First-principles data

Compound, System, Method, d(H–N) at the defect [angstrom], "H···A distance (A = nearest acceptor faced by the defect H, here N) [angstrom]", net integrated spin magnetization [μ_B]
aluminium nitride (AlN), "nitrogen-hydrogen pair (N(i)–H(i)), defect charge +1, C1 point symmetry", r²SCAN, 1.032, 2.052, 1